Sr2HfTiO6 (P4/mmm), -2% biaxial strain in the (001) plane by DFT (PBEsol) → strain energy 14.42 meV atom⁻¹, average in-plane stress (tensile positive) -9.146 GPa
BaHf2O6Pb (P4/mmm, no. 123), biaxially strained by +0.8% in the (001) plane by DFT (PBEsol) → strain energy 1.960 meV atom⁻¹, average in-plane stress (tensile positive) 3.025 GPa
Mg2GeSiO6 (Cc), +4.5% shear strain between [100] and [010] by SevenNet-0 (machine-learned potential) → strain energy 3.204 meV atom⁻¹, σ_shear 1.896 GPa
SnSi3O8 (C2/m), +2% biaxial strain in the (010) plane by DFT (PBEsol) → strain energy 8.735 meV atom⁻¹, average in-plane stress (tensile positive) 7.925 GPa
Co2FeMnNi4 (Pmm2, no. 25), +1% uniaxial deformation along [001] by MEAM (force field) → strain energy 0.578 meV atom⁻¹, uniaxial stress σ (positive in tension) 1.663 GPa
Au2SnTe4Zn (I-42m, no. 121), under +2.25% shear between [110] and [001] by MACE-MPA-0 (machine-learned potential) → strain energy 0.675 meV atom⁻¹, σ_shear 0.294 GPa
In2Al5AsSb4P2 (Cm), +0.5% uniaxial strain along [100] by MACE-MPA-0 (machine-learned potential) → strain energy 0.103 meV atom⁻¹, uniaxial stress σ (positive in tension) 0.245 GPa
bcc Fe (Im-3m), +2.25% uniaxial strain along [110] by DFT (LDA) (remark: doubtful) → strain energy 4.737 meV atom⁻¹
Al2AsIn4N4P (Cm, no. 8), +3% uniaxial deformation along [010] by DFT (r2SCAN) → strain energy 6.505 meV atom⁻¹, uniaxial stress σ (positive in tension) 4.082 GPa
InVC2 (R3m), +1.5% biaxial strain in the (11-20) plane by DFT (PBE) → strain energy 4.363 meV atom⁻¹, average in-plane stress (tensile positive) 3.268 GPa
MnNiTi2O6 (R3), +1.12% shear strain between [11-20] and [0001] by rigid-ion Morse (force field) → strain energy 0.229 meV atom⁻¹, σ_shear 0.613 GPa
Lu2O7Si2 (Fd-3m, no. 227), uniaxially strained by +1% along [110], zero transverse strain by DFT (r2SCAN) → strain energy 1.054 meV atom⁻¹, uniaxial stress σ (positive in tension) 4.409 GPa
Pb3ZrTi2O9 (Pmm2), -1.5% biaxial strain in the (100) plane by PET-OMat-S+D3(BJ) (machine-learned potential) → strain energy 3.371 meV atom⁻¹, average in-plane stress (tensile positive) -2.804 GPa
ordered Ga0.5Al0.5P (P-4m2, no. 115), -0.8% uniaxial deformation along [100] by DFT (PBE) → strain energy 0.569 meV atom⁻¹, uniaxial stress σ (positive in tension) -1.045 GPa
ordered BiSbS1.5Te1.5 (R3m, no. 160), biaxially strained by +1% in the (001) plane by SevenNet-0+D3(BJ) (machine-learned potential) → strain energy 1.051 meV atom⁻¹, average in-plane stress (tensile positive) 0.581 GPa
wurtzite GaN (P63mc), -0.5% biaxial strain in the (0001) plane by PET-MAD-S 1.6+D3(BJ) (machine-learned potential) → strain energy 0.797 meV atom⁻¹, average in-plane stress (tensile positive) -2.259 GPa